r²SCAN + spin-orbit coupling + Boltzmann transport with a constant mean free path predicts that Na2Au [I4/mcm] (r2SCAN structure) (remark: not checked against measurements) has a transverse orbital magnetoresistance ratio averaged over three axes for field times mean free path of 100 T nm of 2.1 %, a transverse orbital magnetoresistance ratio averaged over three axes for field times mean free path of 1000 T nm of 48 %, an orbital Δρ∥/ρ0 averaged over three axes at Bℓ = 100 T·nm of 1.2 % and an orbital Δρ∥/ρ0 averaged over three axes at Bℓ = 1000 T·nm of 16 %. LAK + Boltzmann transport with a constant mean free path gives BaAu2In2 [Pnma] (r2SCAN structure, axes b < a < c) (remark: not checked against measurements) a transverse orbital magnetoresistance ratio averaged over three axes for field times mean free path of 100 T nm of 5.2 %, a transverse orbital magnetoresistance ratio averaged over three axes for field times mean free path of 1000 T nm of 97 %, an orbital Δρ∥/ρ0 averaged over three axes at Bℓ = 100 T·nm of 2.6 % and an orbital Δρ∥/ρ0 averaged over three axes at Bℓ = 1000 T·nm of 36 %. PBEsol + Boltzmann transport with a constant mean free path gives YNiGa2 [Cmcm] (r2SCAN structure, axes a < c < b) (remark: not checked against measurements) a transverse orbital magnetoresistance ratio averaged over three axes for field times mean free path of 100 T nm of 0.98 %, a transverse orbital magnetoresistance ratio averaged over three axes for field times mean free path of 1000 T nm of 24 %, an orbital Δρ∥/ρ0 averaged over three axes at Bℓ = 100 T·nm of 0.27 % and an orbital Δρ∥/ρ0 averaged over three axes at Bℓ = 1000 T·nm of 7.2 %. LAK + Boltzmann transport with a constant mean free path gives La2Cu2In [P4/mbm] (r2SCAN structure) (remark: not checked against measurements) a transverse orbital magnetoresistance ratio averaged over three axes for field times mean free path of 100 T nm of 3.1 %, a transverse orbital magnetoresistance ratio averaged over three axes for field times mean free path of 1000 T nm of 56 %, an orbital Δρ∥/ρ0 averaged over three axes at Bℓ = 100 T·nm of 1.3 % and an orbital Δρ∥/ρ0 averaged over three axes at Bℓ = 1000 T·nm of 25 %. PBEsol + Boltzmann transport with a constant mean free path predicts that CaZnSn [P63mc] (r2SCAN structure) (remark: not checked against measurements) has a transverse orbital magnetoresistance ratio averaged over three axes for field times mean free path of 100 T nm of 1.7 %, a transverse orbital magnetoresistance ratio averaged over three axes for field times mean free path of 1000 T nm of 87 %, an orbital Δρ∥/ρ0 averaged over three axes at Bℓ = 100 T·nm of 0.23 % and an orbital Δρ∥/ρ0 averaged over three axes at Bℓ = 1000 T·nm of 5.5 %. r²SCAN + Boltzmann transport with a constant mean free path predicts that YMgGa [P-62m] (r2SCAN structure) (remark: not checked against measurements) has a transverse orbital magnetoresistance ratio averaged over three axes for field times mean free path of 100 T nm of 2.4 %, a transverse orbital magnetoresistance ratio averaged over three axes for field times mean free path of 1000 T nm of 110 %, an orbital Δρ∥/ρ0 averaged over three axes at Bℓ = 100 T·nm of 0.72 % and an orbital Δρ∥/ρ0 averaged over three axes at Bℓ = 1000 T·nm of 13 %. HSE06 + Boltzmann transport with a constant mean free path gives NbRhSi [Pnma] (r2SCAN structure, axes b < a < c) (remark: not checked against measurements) a transverse orbital magnetoresistance ratio averaged over three axes for field times mean free path of 100 T nm of 2.7 %, a transverse orbital magnetoresistance ratio averaged over three axes for field times mean free path of 1000 T nm of 92 %, an orbital Δρ∥/ρ0 averaged over three axes at Bℓ = 100 T·nm of 1.2 % and an orbital Δρ∥/ρ0 averaged over three axes at Bℓ = 1000 T·nm of 29 %. PBEsol + Boltzmann transport with a constant mean free path predicts that LuB12 [Fm-3m] (r2SCAN structure) (remark: not checked against measurements) has a transverse orbital magnetoresistance ratio averaged over three axes for field times mean free path of 100 T nm of 0.33 %, a transverse orbital magnetoresistance ratio averaged over three axes for field times mean free path of 1000 T nm of 14 %, an orbital Δρ∥/ρ0 averaged over three axes at Bℓ = 100 T·nm of 0.15 % and an orbital Δρ∥/ρ0 averaged over three axes at Bℓ = 1000 T·nm of 5.2 %. r²SCAN + Boltzmann transport with a constant mean free path predicts that Ca [Im-3m] (r2SCAN structure) (remark: not checked against measurements; the lattice has imaginary phonons at 295 K in one or more functionals) has a transverse orbital magnetoresistance ratio averaged over three axes for field times mean free path of 100 T nm of 2.8 %, a transverse orbital magnetoresistance ratio averaged over three axes for field times mean free path of 1000 T nm of 51 %, an orbital Δρ∥/ρ0 averaged over three axes at Bℓ = 100 T·nm of 2.3 % and an orbital Δρ∥/ρ0 averaged over three axes at Bℓ = 1000 T·nm of 42 %. HSE06 + Boltzmann transport with a constant mean free path gives LaNiSi [I41md] (r2SCAN structure) (remark: not checked against measurements) a transverse orbital magnetoresistance ratio averaged over three axes for field times mean free path of 100 T nm of 1.1 %, a transverse orbital magnetoresistance ratio averaged over three axes for field times mean free path of 1000 T nm of 30 %, an orbital Δρ∥/ρ0 averaged over three axes at Bℓ = 100 T·nm of 0.39 % and an orbital Δρ∥/ρ0 averaged over three axes at Bℓ = 1000 T·nm of 9.3 %. LAK + Boltzmann transport with a constant mean free path gives TiP-type ZrP (r2SCAN structure) (remark: not checked against measurements) a transverse orbital magnetoresistance ratio averaged over three axes for field times mean free path of 100 T nm of 3.7 %, a transverse orbital magnetoresistance ratio averaged over three axes for field times mean free path of 1000 T nm of 93 %, an orbital Δρ∥/ρ0 averaged over three axes at Bℓ = 100 T·nm of 2.0 % and an orbital Δρ∥/ρ0 averaged over three axes at Bℓ = 1000 T·nm of 32 %. HSE06 + Boltzmann transport with a constant mean free path gives Sr4In2N [I41/amd] (r2SCAN structure) (remark: not checked against measurements) a transverse orbital magnetoresistance ratio averaged over three axes for field times mean free path of 100 T nm of 2.9 %, a transverse orbital magnetoresistance ratio averaged over three axes for field times mean free path of 1000 T nm of 72 %, an orbital Δρ∥/ρ0 averaged over three axes at Bℓ = 100 T·nm of 0.58 % and an orbital Δρ∥/ρ0 averaged over three axes at Bℓ = 1000 T·nm of 4.2 %.